{"compound": "SiMe3Cl adsorbed on Si(110), with one H on each top Si atom", "system": "molecularly adsorbed at 0.80 per nm²", "method": "r²SCAN+rVV10", "shortest adsorbate-surface Cl(ads)···H(surf) contact (non-bonded) [Å]": 3.08}
{"compound": "MoOCl4 adsorption on diamond(100)-(2 × 1) with both dimer atoms each bearing one H", "system": "molecularly adsorbed at 0.99 per nm²", "method": "r²SCAN+rVV10", "remark": "the gap nearly closes, so it's sensitive to the cell and method", "shortest adsorbate-surface Cl(ads)···H(surf) contact (non-bonded) [Å]": 2.88, "largest change in d(Mo–Cl) from the free to the adsorbed molecule [Å]": 0.033, "largest change in d(Mo–O) from the free to the adsorbed molecule [Å]": -0.004}
{"compound": "SiCl4 on amorphous SiO2 with 4.1 Si-CH3 groups/nm²", "system": "molecularly adsorbed at 0.69 per nm²", "method": "r²SCAN+rVV10", "remark": "one small patch, and a learned potential made the glass; at best metastable, as a reacted form is lower in r2SCAN+rVV10", "shortest adsorbate-surface Cl(ads)···H(surf) contact (non-bonded) [Å]": 2.84, "largest change in d(Si–Cl) from the free to the adsorbed molecule [Å]": 0.006}